1. Y₂GeC (space group R3̄m): rMS-RPBEl electronic DOS in a window of about ±0.2 eV centered on the Fermi energy 0.258 states/eV per atom, average Fermi velocity 6.585 10⁵ m/s
2. VIr3 (space group Pm-3m): DFT-LDA electronic DOS in a window of about ±0.2 eV centered on the Fermi energy 0.578 states/eV per atom, average Fermi velocity 4.681 10⁵ m/s, ΔE (vs. P63/mmc phase) 26.92 meV/atom
3. Nb₅VMo₂ (space group C2), under uniaxial strain of -4.5% in the [100] direction, other dimensions fixed: GGA-PBEsol electronic DOS in a window of about ±0.2 eV centered on the Fermi energy 0.930 states/eV per atom, strain energy Es 30.89 meV/atom, uniaxial stress (tension positive) -14.88 GPa
4. B20 NiSi (space group P213), -2.4% uniaxial strain along [111]: HSEsol electronic DOS in a window of about ±0.2 eV centered on the Fermi energy 0.226 states/eV per atom, strain energy Es 4.611 meV/atom, uniaxial stress (tension positive) -4.806 GPa
5. PbGe₅ (space group Imm2): WC electronic DOS in a window of about ±0.2 eV centered on the Fermi energy 0.092 states/eV per atom
6. CuAu2AsS4 (space group I-42m), on the lattice of CuAu2AsSe4: optB88-vdW electronic DOS in a window of about ±0.2 eV centered on the Fermi energy 0.445 states/eV per atom
7. V₂Ni₃ (space group I4/mmm): BEEF-vdW electronic DOS in a window of about ±0.2 eV centered on the Fermi energy 1.088 states/eV per atom, GH 71.31 GPa, VRH Young's modulus 190.7 GPa, second-order elastic constant C11 335.0 GPa, second-order elastic constant C12 87.61 GPa, second-order elastic constant C13 157.4 GPa
8. HfNiCuIn (space group F4̄3m), (001) plane strained biaxially by -3%: r2SCAN meta-GGA electronic DOS in a window of about ±0.2 eV centered on the Fermi energy 0.400 states/eV per atom, average Fermi velocity 4.286 10⁵ m/s, strain energy Es 13.16 meV/atom, mean in-plane normal stress in the tension-positive convention -4.764 GPa
9. Cu₃PSe₄ (space group P4̄3m), (001) plane strained biaxially by -0.5%: MGGAC electronic DOS in a window of about ±0.2 eV centered on the Fermi energy 0.264 states/eV per atom
10. C15 SrPt₂: LDA (VWN) electronic DOS in a window of about ±0.2 eV centered on the Fermi energy 0.697 states/eV per atom
11. TiRuGa (space group P6̄2m): r²SCAN+SOC electronic DOS in a window of about ±0.2 eV centered on the Fermi energy 0.302 states/eV per atom
12. Cu₂ZrP₂ (space group P3̄m1), uniaxial strain ε = +3% along [0001]: MS-PBEl electronic DOS in a window of about ±0.2 eV centered on the Fermi energy 0.148 states/eV per atom, strain energy Es 6.368 meV/atom, uniaxial stress (tension positive) 5.445 GPa